[MACE-MPA-0 (machine-learned potential)] tetragonal Ba2SrCaTi4O12 (I4/mmm) (remark: doubtful: the cell and its end members may not have kept one structure): alloy formation enthalpy from the P4/mmm parent compounds BaSrTi2O6 and BaCaTi2O6 = 0.725 meV per atom